First-principles data

| Compound | Symmetry | Method | Result | observed |
|---|---|---|---|---|
| monoclinic Sr2MnSnCl8 | P2/m, No. 10 | r2SCAN+U+rVV10 | largest spin moment within a sphere 4.52 μB | - |
| hexagonal LaVGe3 | P63/mmc, No. 194 | DFT-r2SCAN | largest spin moment within a sphere 1.59 μB; mean spin splitting in the top 1 eV of filled states 0.039 eV; mean spin splitting in the bottom 1 eV of empty states 0.053 eV; largest spin polarisation of a current 0.0 %; best other order less best altermagnet 41 meV per magnetic atom | - |
| tetragonal Tl2NbCl6 | I4/mmm, No. 139 | r2SCAN+rVV10 | largest spin moment within a sphere 0.61 μB | - |
| hexagonal CeCd3P3 | P63/mmc, No. 194 | DFT-r2SCAN | largest spin moment within a sphere 1.01 μB; best other order less best altermagnet -0.9 meV per magnetic atom | - |
| monoclinic Rb3Pb2NpTe6 | C2/m, No. 12 | r2SCAN+rVV10 | largest spin moment within a sphere 3.24 μB | - |
| perovskite YbFO | - | r2SCAN+U | largest spin moment within a sphere 3.92 μB; mean spin splitting in the top 1 eV of filled states 0.012 eV; mean spin splitting in the bottom 1 eV of empty states 0.001 eV; best other order less best altermagnet 0.2 meV per magnetic atom | - |
| InV6Se8 | P-1 | DFT-r2SCAN | largest spin moment within a sphere 2.01 μB | - |
| triclinic CoGe13Si17P | P1, No. 1 | DFT-r2SCAN | largest spin moment within a sphere 1.36 μB | - |
| monoclinic C6H14Mn2N2O10P2 | P21/c, No. 14 | r2SCAN+rVV10 | largest spin moment within a sphere 4.14 μB; best other order less best altermagnet -7.3 meV per magnetic atom | - |
| monoclinic Gd2Ti4O11 | C2/c, No. 15 | DFT-r2SCAN | largest spin moment within a sphere 6.86 μB; best other order less best altermagnet -0.2 meV per magnetic atom | - |
| orthorhombic Ba2Sr2Fe4O11 | Cmmm, No. 65 | r2SCAN+U | largest spin moment within a sphere 3.72 μB | - |
| tetragonal Ti2VPt | P4/mmm, No. 123 | DFT-r2SCAN | largest spin moment within a sphere 1.34 μB | - |
| rhombohedral CaRuO3 (calcium ruthenium trioxide) | R-3, No. 148 | DFT-r2SCAN | largest spin moment within a sphere 1.08 μB | - |
| tetragonal Sr2TaVO6 | I4/m, No. 87 | r2SCAN+U | largest spin moment within a sphere 1.47 μB | - |
| Ti5VRh6 | Immm | DFT-r2SCAN | largest spin moment within a sphere 1.61 μB | - |
| K3Cr3TiO8 | R-3m | r2SCAN+U | largest spin moment within a sphere 2.45 μB | - |
| rhombohedral Ti3V3Pd2 | R32, No. 155 | DFT-r2SCAN | largest spin moment within a sphere 1.35 μB | - |
| hexagonal Sc2MnCu3 | P63/mmc, No. 194 | DFT-r2SCAN | largest spin moment within a sphere 3.55 μB; best other order less best altermagnet -109 meV per magnetic atom | - |
| tetragonal CuO (copper monoxide) | I4/m, No. 87 | r2SCAN+U | largest spin moment within a sphere 0.64 μB; best other order less best altermagnet -38 meV per magnetic atom | CuO (phase not stated): ordered moment = 0.68 μB (for Cu, very low temperature) |
| monoclinic Zr8Fe2Zn | C2/m, No. 12 | DFT-r2SCAN | largest spin moment within a sphere 1.48 μB | - |
| orthorhombic CePdSn | Pnma, No. 62 | DFT-r2SCAN | largest spin moment within a sphere 0.97 μB; best other order less best altermagnet -6.0 meV per magnetic atom | - |
| orthorhombic La2Fe2S5 | Cmc21, No. 36 | DFT-r2SCAN | largest spin moment within a sphere 3.39 μB; mean spin splitting in the top 1 eV of filled states 0.013 eV; mean spin splitting in the bottom 1 eV of empty states 0.004 eV; best other order less best altermagnet 3.0 meV per magnetic atom | - |
| Ti2MnPdPt2Al2 | P-4m2 | DFT-r2SCAN | largest spin moment within a sphere 3.27 μB | - |
| Ta4FeB | P4/mcc | DFT-r2SCAN | largest spin moment within a sphere 1.88 μB | - |